First-principles data

RPBE predicts that Co in an interstitial position (Coᵢ) in Ni₂Al₃ [P3̄m1, #164] (remark: not checked against measurements; it's magnetic in only some functionals) has an E_f − E_f,min for Co sites, Ni-rich limit bounded by zero native defect formation energy of 0.00 eV, an E_f − E_f,min for Co sites, Al-rich limit bounded by zero native defect formation energy of 0.77 eV and a formation energy relative to the most stable Co site, at the midpoint of the chemical potential range of 0.33 eV.

scalar-relativistic MP2 predicts that a single gas-phase pair of neutral I and Os atoms (lowest-energy state found, classical scattering from the repulsive branch, as a function of c.m. collision energy) (remark: not checked against measurements) has a cross section for momentum transfer at an energy of 100 eV of 5.79 Å², a cross section for momentum transfer at an energy of 300 eV of 3.82 Å², a cross section for momentum transfer at an energy of 1000 eV of 2.20 Å² and a cross section for momentum transfer at an energy of 3000 eV of 1.23 Å².

RPBE//rev-vdW-DF2 predicts that CH₃CH* -> CH₂CH* + H* on RhSi(011) with the MnP structure, Si-terminated, in the b < a < c setting has an activation energy from the adsorbed reactant of 1.02 eV.

transition-state theory with Eckart tunneling on ωB97M-V//ωB97X-D3(BJ) predicts that the gas-phase reaction SiCl3(CH2CH2CH3) + Si(OCH3)(OSiH3)3 → SiCl2(OCH3)(CH2CH2CH3) + SiCl(OSiH3)3 (second reactant: a molecular model of a methoxy group; surface modeled: silica) (remark: not checked against measurements; part of the path wasn't followed, so the barrier may be higher) has a log10 k at 100 °C (high-pressure limit, k in cm³ molecule⁻¹ s⁻¹) of -31.8, a log10 k at 200 °C (high-pressure limit, k in cm³ molecule⁻¹ s⁻¹) of -28.9, a log10 k at 300 °C (high-pressure limit, k in cm³ molecule⁻¹ s⁻¹) of -27.0 and a log10 k at 400 °C (high-pressure limit, k in cm³ molecule⁻¹ s⁻¹) of -25.6.

DFT-r2SCAN predicts that the Cl–H complex (Cl_S–Hᵢ) in molybdenite (moly disulfide) [P6₃/mmc, #194] (2H polytype, at the measured lattice, charge 0, Cs symmetry, atom: the defect's H, with 1 Mo and 1 Cl as neighbours) has an on-site IFC along the stiffest principal axis (rest of the lattice fixed) of 16.7 eV/Å², an intermediate principal value of the onsite force-constant tensor Φ_ii (all other atoms clamped) of 1.93 eV/Å², a minimum principal value of the onsite force-constant tensor Φ_ii (all other atoms clamped) of 1.39 eV/Å² and a harmonic ZPE(H) − ZPE(D) of 62 meV.

scalar-relativistic Hartree-Fock gives an isolated pair of neutral Cl and Xe atoms (lowest electronic state found, relative to the separate atoms) (remark: not checked against measurements) an interaction energy ΔE_int at 1.2 Å of 87.96 eV, an interaction energy ΔE_int at 1.3 Å of 60.56 eV, an interaction energy ΔE_int at 1.4 Å of 41.77 eV, an interaction energy ΔE_int at 1.5 Å of 29.12 eV, an interaction energy ΔE_int at 1.6 Å of 20.64 eV and an interaction energy ΔE_int at 1.8 Å of 10.66 eV.

ωB97M-V//ωB97X-D3(BJ) gives the gas-phase dissociative electron attachment e⁻ + GeF4(OMe2) → GeF3(OMe2) + F⁻ (remark: not checked against measurements) a minimum energy thermochemically required for the reaction at 0 K of 1.86 eV.

r²SCAN-D4//PBE0-D3(BJ) gives the gas-phase reaction PtMe2(cod) + NH3 → PtMe(NH2)(cod) + CH4 (cod: 1,5-cyclooctadiene) (remark: not checked against measurements) a reaction enthalpy at 298 K of -23.2 kJ mol⁻¹.

transition-state theory on optB88-vdW//r²SCAN+rVV10 gives the reaction RuO4 → RuO3* + O* at a full inhibitor layer of acetylacetone (enol) (bound by Hacac → C5H7O2* + ½ H2; 2.5 per nm²) on clean ruthenium (0001) surface (10 Pa gas pressure, 1.57 nm² cell) (remark: not checked against measurements; its electronic state is in doubt; the inhibitors move aside, over an unknown barrier; with estimated vibrations) a log10 of the net rate per site in s⁻¹ at 150 °C, ignoring competing reactions of 4.3, a log10 of the net rate per site in s⁻¹ at 250 °C, ignoring competing reactions of 4.3 and a log10 of the net rate per site in s⁻¹ at 350 °C, ignoring competing reactions of 4.2.

r²SCAN-D4//ωB97X-D3(BJ) predicts that the gas-phase dissociative ionization e⁻ + RuCpMe(CO)2 → RuMe(CO)2 + Cp⁺ + 2 e⁻ (remark: not checked against measurements) has a minimum energy thermochemically required for the reaction at 0 K of 12.25 eV.

ωB97X-D3(BJ) gives the product complex of the gas-phase protolysis RuCp2 + N2H4 → Ru(NH2NH)Cp + CpH (multiplicity: singlet) a Ru–C distance (bond broken in the reaction) of 2.13 Å, a MBO(Ru–C) for the bond broken during the reaction of 1.40, a H–N distance (bond broken in the reaction) of 2.42 Å, a MBO(H–N) for the bond broken during the reaction of 0.00, a Ru–N distance (bond formed in the reaction) of 2.05 Å and a Mayer bond order of the new Ru–N bond made by the reaction of 1.25.

ωB97M-V/SMD//B3LYP-D4 gives the first transition state in the aqueous oxidation of the Si-Si bond of Si(SiH3)(NH2)(OH)-SiH3 (a cluster model of silicon with nitrogen) by HO2⁻ (3 further explicit waters, etchant at 1 mol/L, multistep oxidation; at this point: Si-O forms) a Wiberg index of the scissile Si–Si bond to the leaving group of 0.90, an IAO net charge q(Si) of the central atom of 1.05 e, a charge of the departing Si atom in the intrinsic atomic orbital basis of 0.31 e and a bond order (Wiberg) of the nascent Si–O bond of 0.17.

r²SCAN+rVV10 predicts that (3-aminopropyl)triethoxysilane adsorbed on amorphous HfO2 with 6.7 OH per nm² (molecular adsorption, coverage 0.42 nm⁻²) (remark: one small patch, and a learned potential made the glass) has a Bader charge on the adsorbate (net, positive for electron loss) of 0.09 e and a vacuum level shift ΔE_vac due to adsorption of -0.62 eV.

rev-vdW-DF2//r²SCAN+rVV10 predicts that the removal of one surface atom as AlH3(g) on H-covered RuAl(110) at a coverage of 8.0 H atoms/nm², starting from the clean surface (1.00 nm² surface cell) (remark: not checked against measurements; an upper bound; r2SCAN+rVV10's magnetism here may be an artefact) has a removal energy at the easiest site found, with any ligands taken from the surface of 7.03 eV.

r²SCAN-D4//ωB97X-D3(BJ) gives the gas-phase dipolar dissociation e⁻ + RuF₂(CO)₂ → RuF₂(CO)⁻ + CO⁺ + e⁻ (remark: not checked against measurements; a ground state's spin is unsure) a minimum energy thermochemically required for the reaction at 0 K of 12.74 eV.

r²SCAN + a Boltzmann size-effect model gives B32 LiZn (single-crystalline, (001) top surface, in-plane current with I ⟂ [110], specularity parameter p = 0 at all surfaces) (remark: not checked against measurements; its bulk resistivity comes from a calculation that missed its lab check) a 295 K resistivity of a square nanowire, 5 nm × 5 nm cross-section of 24.6 uOhm cm, a 295 K resistivity of a square nanowire, 10 nm × 10 nm cross-section of 15.7 uOhm cm and a 295 K resistivity of a square nanowire, 20 nm × 20 nm cross-section of 11.2 uOhm cm.

ωB97M-V//ωB97X-D3(BJ) predicts that gaseous HfHCl2⁺ (cation of: dichlorohydridohafnium) has a ground-state 2S + 1 value of 1.

DFT-r2SCAN gives Ge on Ga's site next to interstitial O in β-Ga2O3 [C2/m] (charge -1, on the Ga site with 4 O at 1.84 to 1.87 Å) (remark: such values missed their lab check, which had only other elements) a Ga 2p binding energy shift relative to defect-free bulk in the initial-state approximation (single atom 2.2 Å from the defect centre) of -0.77 eV, a Ga 2p binding energy shift relative to defect-free bulk in the initial-state approximation (single atom 2.3 Å from the defect centre) of -0.28 eV, a Ga 2p binding energy shift relative to defect-free bulk in the initial-state approximation (single atom 3.0 Å from the defect centre) of -0.15 eV, a Ga 2p binding energy shift relative to defect-free bulk in the initial-state approximation (single atom 3.4 Å from the defect centre) of -0.18 eV, an initial-state Ga 2p ΔBE referenced to the defect-free host (1 atom, distance to defect center 3.7 Å, algebraic minimum over 2 nonequivalent sites at that distance) of -0.63 eV and a Ga 2p BE shift vs. defect-free bulk in the initial-state approximation (single atom 3.7 Å from the defect centre, higher-valued of 2 environments at this distance) of -0.22 eV.

scalar-relativistic r²SCAN gives a single gas-phase pair of neutral Ge and Ta atoms (lowest-energy state found, ratio of the interatomic potential to the unscreened nuclear repulsion) (remark: not checked against measurements) a screening function at an interatomic distance of 0.8 Å of 0.0110 and a screening function at an interatomic distance of 0.9 Å of 0.00754.

harmonic transition-state theory on r²SCAN+rVV10//rev-vdW-DF2 gives the elementary step HCl_ad → Cl_ad + H_ad on the Ir(111) surface in the presence of 5.8 coadsorbed CO per nm² (surface cell area 1.03 nm²) (remark: the same calculation in rev-vdW-DF2 missed its lab check on clean surfaces' barriers; any barrier to entering the layer is left out) a common logarithm of the reaction probability per surface collision from the gas phase at 300 °C, layer blocking not included of -0.1.

r²SCAN ΔSCF on r²SCAN+rVV10 geometries gives an O atom (in CO; bonded to C) of reacted W(CO)6 (split into C5O5W (on Cu) and CO (on Cu)) on adsorbate-free Cu(111) (surface coverage 1.14 nm⁻²) (remark: its lab check passed, but had no case like this; other products may be lower) an O 1s core-level binding energy relative to E_F (calibrated against one experimental peak) of 531.36 eV.

ωB97X-D3(BJ) predicts that gaseous H3PO4 (name: phosphoric acid) has a zero-point vibrational energy (ZPVE) of 1.345 eV, a smallest harmonic wavenumber of 172 cm^-1 and a harmonic wavenumber of the highest-frequency mode of 3873 cm^-1.

r²SCAN ΔSCF on r²SCAN+rVV10 geometries gives a Cl atom (in ClF; bonded to F, and to O of the surface) of reacted ClF3 (split into ClFO (with O from the slab, with no bond to the surface) and 2 × F (on Si)) on dehydrated a-SiO₂ (strained, exposed Si sites, 1.4 free OH nm⁻²) (surface coverage 0.69 nm⁻²) (remark: not checked against measurements; one small patch, and a learned potential made the glass; the surface is metastable, as it has a lower form; other products may be lower) an initial-state Cl 2p3/2 chemical shift referenced to Cl bonded to 3 F atoms in the free ClF₃ molecule of -0.79 eV.

r²SCAN+rVV10 predicts that the ligand transfer F* + Hhfac → hfac* + HF, which hands hfac to a top Al atom (originally bonded to 2 O and 2 F) on fluorinated α-Al2O3(0001), with 10.2 F per nm² (1.37 nm² cell) (remark: not checked against measurements; the starting site has a lower form) has an adsorption energy of the unreacted molecule (negative = exothermic) of -1.37 eV, a net reaction energy including product desorption, relative to the separated reactants of -0.68 eV, a ΔE from separated reactants to adsorbed products, prior to desorption of -0.98 eV and a desorption energy (E_des) of the gas-phase product of 0.30 eV.